Calculated properties

Compound, System, Functional, Remark, Electric quadrupole interaction constant C_Q(⁶⁷Zn) [MHz], EFG asymmetry parameter η
a-InGaZnO4, "Zn atom (with a share of the trapped electrons; neighbours O at 1.97 and 2.07 Å; H at 2.02 Å; nearest metal In at 2.75 Å; 1.91 Å from the defect) at an O vacancy holding one H (charge -1; as H on metal; the missing O was bonded to 1 Ga and 2 Zn; nearest metals Ga at 1.7 Å, Zn at 1.9 Å, Zn at 2.1 Å, Ga at 3.2 Å and Ga at 3.6 Å)", HSE06 on r2SCAN geometries, "such values missed their lab check; a learned potential made the glass; it may ionize in a larger cell; metals trap two of the electrons, and in HSE06 such forms are almost never as stable as charge +1", 25.4, 0.84